When a (100)-oriented surface of LaIrSbO [P4/nmm] (thickness t = 10.5 Å) is calculated with vdW-DF-C09 (remark: doubtful: it includes the strain energy of another functional's geometry), the surface energy σ is 1.40 J m-2.